{"compound": "Ca2LaAgF8", "space_group": "No. 139", "system": "temperature: 300, mass of: Ag, mass: 197.0", "method": "Boltzmann equation in r²SCAN, with Ag's mass set to 197", "directionally averaged κL at 300 K from the r2SCAN phonon BTE with one element's mass altered [W/mK]": 2.43, "lattice thermal conductivity along the most conductive direction at 300 K (BTE, r2SCAN, atomic mass of one element changed) [W/mK]": 2.47, "lattice thermal conductivity along the least conductive direction at 300 K (BTE, r2SCAN, one element's atomic mass modified) [W/mK]": 2.35, "r2SCAN-BTE phonon thermal conductivity anisotropy factor (highest/lowest direction) at 300 K after changing the atomic mass of one element": 1.05, "mean phonon thermal conductivity of the isotopically pure crystal at 300 K from the Boltzmann transport equation in r2SCAN, with the mass of one element altered [W/mK]": 2.43, "mean phonon Γ/ω at 300 K (r2SCAN BTE, atomic mass of one species altered) [%]": 5.00}
{"compound": "Zr3Te4S2", "space_group": "No. 12", "system": "temperature: 300, mass of: S, mass: 127.6", "method": "Boltzmann equation in r²SCAN+rVV10, with S's mass set to 127.6", "remark": "without scattering by electrons; metallic, and in good metals electrons carry most of the heat; the lattice part leaves out scattering by electrons, so may be too high", "directionally averaged κL at 300 K from the r2SCAN phonon BTE with one element's mass altered [W/mK]": 4.44, "lattice thermal conductivity along the most conductive direction at 300 K (BTE, r2SCAN, atomic mass of one element changed) [W/mK]": 7.75, "lattice thermal conductivity along the least conductive direction at 300 K (BTE, r2SCAN, one element's atomic mass modified) [W/mK]": 0.93, "r2SCAN-BTE phonon thermal conductivity anisotropy factor (highest/lowest direction) at 300 K after changing the atomic mass of one element": 8.32, "mean phonon thermal conductivity of the isotopically pure crystal at 300 K from the Boltzmann transport equation in r2SCAN, with the mass of one element altered [W/mK]": 4.49, "κph,a (300 K, r2SCAN BTE, modified mass for one atomic species) [W/mK]": 4.65}
{"compound": "chalcopyrite CuGaTe2", "system": "temperature: 300, mass of: Cu, mass: 107.9", "method": "Boltzmann equation in r²SCAN+rVV10, with Cu's mass set to 107.9", "directionally averaged κL at 300 K from the r2SCAN phonon BTE with one element's mass altered [W/mK]": 7.85, "lattice thermal conductivity along the most conductive direction at 300 K (BTE, r2SCAN, atomic mass of one element changed) [W/mK]": 7.97, "lattice thermal conductivity along the least conductive direction at 300 K (BTE, r2SCAN, one element's atomic mass modified) [W/mK]": 7.79, "r2SCAN-BTE phonon thermal conductivity anisotropy factor (highest/lowest direction) at 300 K after changing the atomic mass of one element": 1.02, "mean phonon thermal conductivity of the isotopically pure crystal at 300 K from the Boltzmann transport equation in r2SCAN, with the mass of one element altered [W/mK]": 7.95, "mean phonon Γ/ω at 300 K (r2SCAN BTE, atomic mass of one species altered) [%]": 1.20}
{"compound": "Cu2ZnSiSe2S2", "space_group": "No. 5", "system": "temperature: 300, mass of: S, mass: 79.0", "method": "Boltzmann equation in r²SCAN, with S's mass set to 79", "directionally averaged κL at 300 K from the r2SCAN phonon BTE with one element's mass altered [W/mK]": 5.47, "lattice thermal conductivity along the most conductive direction at 300 K (BTE, r2SCAN, atomic mass of one element changed) [W/mK]": 5.62, "lattice thermal conductivity along the least conductive direction at 300 K (BTE, r2SCAN, one element's atomic mass modified) [W/mK]": 5.29, "r2SCAN-BTE phonon thermal conductivity anisotropy factor (highest/lowest direction) at 300 K after changing the atomic mass of one element": 1.06, "mean phonon thermal conductivity of the isotopically pure crystal at 300 K from the Boltzmann transport equation in r2SCAN, with the mass of one element altered [W/mK]": 5.52, "mean phonon Γ/ω at 300 K (r2SCAN BTE, atomic mass of one species altered) [%]": 2.15}